DFT results

CF$_3$COOH/a-SiO$_2$ with 4.1 surface OH groups per nm², non-dissociative adsorption, θ = 0.69 nm⁻² | ωB97M-V//r2SCAN+rVV10 (remark: the same calculation in r2SCAN+rVV10 missed its lab check; one small patch, and a learned potential made the glass; the surface is metastable, as it has a lower form) | energy of adsorption, negative when adsorption is favorable -1.00 eV